DFT results

Hf4ZrZn (P4/mmm) was studied in r2SCAN, where its abs(C_Q) for Zn equals 5.10 MHz and its position of the highest-frequency peak in the zinc NQR spectrum equals 1.53 MHz.

AgZnAlF6 (P-31c) was studied in r2SCAN, where its ΔH_f equals -2.82 eV/atom.

Within r2SCAN, RbIrF5 (C2/c) is found to have a V/N of 16.6 A^3/atom.

TiTaFe4 (F-43m) was studied in r2SCAN, where its average volume of titanium atoms by Bader partitioning equals 10.2 Å3, its average volume of tantalum atoms by Bader partitioning equals 16.1 Å3 and its average volume of iron atoms by Bader partitioning equals 13.3 Å3.